DFT results

When SnGeO$_{4}$ in Cmmm, No. 65 (strained +1.5% in shear between [010] and [001]) is calculated with SevenNet-0 (machine-learned potential), the lowest optical phonon at the zone centre (negative if imaginary) is 132.9 cm⁻¹.